Computed values

Si₃N₄ (silicon nitride), primary N recoil, β-Si₃N₄ lattice, site on a triad axis, 3-fold coordinated by Si, cell size 182 atoms, temperature 0 K, recoil misaligned from [1̄010] by ca. 3° and aimed 50° off a bonded neighbour, Si atom at a lateral offset of 1.3 Å and a forward distance of 1.1 Å, one event with 14.3 eV transferred to the struck atom by r²SCAN molecular dynamics -> distance of the struck atom from its site (at 2.43 fs) 0.34 Å, distance of the struck atom from its site (at 4.18 fs) 0.55 Å, distance of the struck atom from its site (at 5.13 fs) 0.66 Å, distance of the struck atom from its site (at 8.36 fs) 0.98 Å, distance of the struck atom from its site (at 12.24 fs) 1.29 Å, distance of the struck atom from its site (at 17.06 fs) 1.61 Å
SiGe (F-43m), recoiling Si atom, bonded to 4 Ge, 144-atom cell at 0 K, kicked about 3° off [111], 3° from pointing at a bonded neighbour, on a line that passes 0.1 Å from the Ge atom 2.4 Å ahead, one trajectory after a recoil of 15.7 eV by r²SCAN molecular dynamics -> distance of the struck atom from its site (at 3.27 fs) 0.34 Å, distance of the struck atom from its site (at 5.55 fs) 0.56 Å, distance of the struck atom from its site (at 8.13 fs) 0.77 Å, distance of the struck atom from its site (at 11.54 fs) 0.94 Å, distance of the struck atom from its site (at 17.3 fs) 0.85 Å, distance of the struck atom from its site (at 25.75 fs) 0.42 Å
Al₂O₃ (aluminum oxide), primary O recoil, α-Al2O3 structure type, 4 coordinating Al atoms, supercell of 190 atoms at 0 K, initial momentum approx. 3° off one of its bonds in the direction of that neighbour, 3° from the vector to a coordinating atom, polar angle 120° from c, Al atom 1.9 Å ahead lying 0.1 Å off the recoil line, individual trajectory with initial kinetic energy 42.8 eV by r²SCAN molecular dynamics -> distance of the struck atom from its site (at 27.92 fs) 0.89 Å, distance of the struck atom from its site (at 42.41 fs) 1.07 Å, distance of the struck atom from its site (at 63.46 fs) 0.50 Å, distance of the struck atom from its site (at 92.73 fs) 0.16 Å, distance of the struck atom from its site (at 139.77 fs) 0.21 Å, distance of the struck atom from its site (at 209.9 fs) 0.13 Å
WS₂ (tungsten disulphide), primary S recoil, 2H polytype, bonded to 3 W, 150-atom cell at 0 K, at r2SCAN+rVV10's lattice, kicked about 3° off the line of one of its bonds, towards that neighbour, 3° from pointing at a bonded neighbour, 47° from the c axis, on a line that passes 0.1 Å from the W atom 2.4 Å ahead, one trajectory after a recoil of 17.2 eV by r²SCAN molecular dynamics -> distance of the struck atom from its site (at 39.31 fs) 0.91 Å, distance of the struck atom from its site (at 58.34 fs) 1.90 Å, distance of the struck atom from its site (at 87.39 fs) 2.75 Å, distance of the struck atom from its site (at 135.16 fs) 3.31 Å, distance of the struck atom from its site (at 201.01 fs) 4.70 Å, distance of the struck atom from its site (at 296.56 fs) 4.83 Å
SiO₂ (silicon dioxide), primary O recoil, α-quartz structure, PKA coordinated by 2 Si, 180-atom supercell, T = 0 K, recoil direction ~3° from [112̄0] and 22° from the direction to a bonded neighbor, impact parameter 0.3 Å to the O atom 4.9 Å ahead, single trajectory at a PKA energy of 39.1 eV by r²SCAN molecular dynamics -> distance of the struck atom from its site (at 2.59 fs) 0.54 Å, distance of the struck atom from its site (at 3.66 fs) 0.71 Å, distance of the struck atom from its site (at 5.53 fs) 0.91 Å, distance of the struck atom from its site (at 8.81 fs) 1.18 Å, distance of the struck atom from its site (at 13 fs) 1.56 Å, distance of the struck atom from its site (at 18.38 fs) 2.06 Å
AlN (P63mc), recoiling Al atom, wurtzite structure, bonded to 4 N, 192-atom cell at 0 K, kicked about 3° off the line of one of its bonds, towards that neighbour, 3° from pointing at a bonded neighbour, 108° from the c axis, on a line that passes 0.1 Å from the N atom 1.9 Å ahead, one trajectory after a recoil of 20.6 eV by r²SCAN molecular dynamics -> distance of the struck atom from its site (at 3.78 fs) 0.45 Å, distance of the struck atom from its site (at 4.81 fs) 0.55 Å, distance of the struck atom from its site (at 7.3 fs) 0.76 Å, distance of the struck atom from its site (at 11.38 fs) 0.90 Å, distance of the struck atom from its site (at 15.92 fs) 0.95 Å, distance of the struck atom from its site (at 23.72 fs) 0.91 Å
SiC (F-43m), recoiling C atom, bonded to 4 Si, 184-atom cell at 0 K, kicked along [0.32 -0.48 1], 26° from pointing at a bonded neighbour, on a line that passes 0.8 Å from the Si atom 1.7 Å ahead, one trajectory after a recoil of 39.1 eV by r²SCAN molecular dynamics -> distance of the struck atom from its site (at 2.25 fs) 0.55 Å, distance of the struck atom from its site (at 3.16 fs) 0.75 Å, distance of the struck atom from its site (at 5.16 fs) 1.10 Å, distance of the struck atom from its site (at 7.05 fs) 1.34 Å, distance of the struck atom from its site (at 10.97 fs) 1.86 Å, distance of the struck atom from its site (at 15.82 fs) 2.51 Å
Ge (Fd-3m), recoiling Ge atom, bonded to 4 Ge, 144-atom cell at 0 K, kicked about 3° off [100], 52° from pointing at a bonded neighbour, on a line that passes 1.9 Å from the Ge atom 1.5 Å ahead, one trajectory after a recoil of 17.2 eV by r²SCAN molecular dynamics -> distance of the struck atom from its site (at 59.53 fs) 3.21 Å, distance of the struck atom from its site (at 89.51 fs) 4.00 Å, distance of the struck atom from its site (at 133.52 fs) 4.12 Å, distance of the struck atom from its site (at 201.02 fs) 4.67 Å, distance of the struck atom from its site (at 297.63 fs) 5.44 Å, distance of the struck atom from its site (at 446.23 fs) 5.44 Å
Si (silicon) (No. 227), primary Si recoil, PKA coordinated by 4 Si, 144-atom supercell, 0 K, recoil direction [-1 0.03 0.54], 40° from the direction to a bonded neighbor, impact parameter 1.1 Å with the Si atom 3.7 Å ahead, single trajectory, PKA energy 24.8 eV by r²SCAN molecular dynamics -> distance of the struck atom from its site (at 3.47 fs) 0.45 Å, distance of the struck atom from its site (at 5.26 fs) 0.67 Å, distance of the struck atom from its site (at 8.09 fs) 1.00 Å, distance of the struck atom from its site (at 11.15 fs) 1.33 Å, distance of the struck atom from its site (at 16.53 fs) 1.88 Å, distance of the struck atom from its site (at 24.68 fs) 2.62 Å
GaAs (gallium(III) arsenide) (No. 216), primary As recoil, PKA bonded to 4 Ga, 144-atom supercell, T = 0 K, recoil about 3° off [111] and 68° from the direction to a bonded neighbor, impact parameter 2.1 Å with the Ga atom 4.2 Å ahead, single trajectory at a PKA energy of 11.9 eV by r²SCAN molecular dynamics -> distance of the struck atom from its site (at 59.28 fs) 2.60 Å, distance of the struck atom from its site (at 95.11 fs) 3.23 Å, distance of the struck atom from its site (at 140.11 fs) 3.72 Å, distance of the struck atom from its site (at 200.11 fs) 3.97 Å, distance of the struck atom from its site (at 305.11 fs) 4.07 Å, distance of the struck atom from its site (at 455.11 fs) 4.06 Å
GaN (gallium(III) nitride) (No. 186), primary Ga recoil, wurtzite, PKA bonded to 4 N, 192-atom supercell at 0 K, launched away from a bonded neighbor about 3° off that bond axis, 67° from the direction to a bonded neighbor, 72° from the c axis, impact parameter 1.3 Å with the Ga atom 4.3 Å ahead, single trajectory at a PKA energy of 24.8 eV by r²SCAN molecular dynamics -> distance of the struck atom from its site (at 5.37 fs) 0.44 Å, distance of the struck atom from its site (at 8.1 fs) 0.66 Å, distance of the struck atom from its site (at 12.28 fs) 0.98 Å, distance of the struck atom from its site (at 18.09 fs) 1.41 Å, distance of the struck atom from its site (at 25.94 fs) 1.92 Å, distance of the struck atom from its site (at 39.04 fs) 2.60 Å
MgO (magnesia) (No. 225), primary O recoil, 184-atom simulation box at 0 K, one trajectory at recoil energy 20.6 eV, 6 bonded Mg neighbours, knock-on direction tilted approx. 3° from [110] and 44° from the direction towards one of them, O atom 3.0 Å forward along the recoil axis and 0.2 Å off it by r²SCAN molecular dynamics -> distance of the struck atom from its site (at 27.66 fs) 2.40 Å, distance of the struck atom from its site (at 43.52 fs) 2.82 Å, distance of the struck atom from its site (at 62.27 fs) 2.87 Å, distance of the struck atom from its site (at 92.27 fs) 2.62 Å, distance of the struck atom from its site (at 139.59 fs) 2.79 Å, distance of the struck atom from its site (at 208.84 fs) 2.86 Å